r2SCAN+rVV10 gives a gain peak (mostly the scissor of NH2 bonded to Si) in the infrared difference spectrum (after less before, reacting groups only, field normal to the surface, 20 cm-1 line width) of the step N-H* + HfCl4 → N-HfCl3* + HCl on Si3N4 (amorphous, surface NH2: 4.3 nm⁻², surface NH: 4.3 nm⁻²) (cell area 1.2 nm²) (remark: not checked against measurements; one small patch, and a learned potential made the glass; the product may have lower forms) an IR intensity gain per cell, expressed as a single line of equal peak height of 25 km/mol.

r2SCAN+rVV10 gives a gain peak (mostly the antisymmetric deformation of CH3 bonded to Si) in the infrared difference spectrum (after less before, reacting groups only, field normal to the surface, 20 cm-1 line width) of the step O-H* + SiMe3(OMe) → O-SiMe2(OMe)* + CH4 on α-cristobalite SiO2(101) with a single-silanol density of 4.9 nm⁻² (cell area 1.6 nm²) (remark: not checked against measurements; the product may have lower forms) an IR intensity gain per cell, expressed as a single line of equal peak height of 6.0 km/mol.

r2SCAN+rVV10 predicts that a gain peak (mostly the antisymmetric N-C stretch of CH3 bonded to N; the lower in wavenumber of 2 such) in the infrared difference spectrum (after less before, reacting groups only, field normal to the surface, 20 cm-1 line width) of the step Hf(NMe2)4 → Hf(NMe2)3* + NMe2* on clean Ge(100)-p(2×2) with buckled dimers (cell area 1.3 nm²) (remark: not checked against measurements; the product may have lower forms) has an IR intensity gain per cell, expressed as a single line of equal peak height of 1.7 km/mol.